{"formula": "rhombohedral NaVBr3", "sg": "R3c", "xc": "r2SCAN+U+rVV10", "volume [Å³/atom]": 25.9}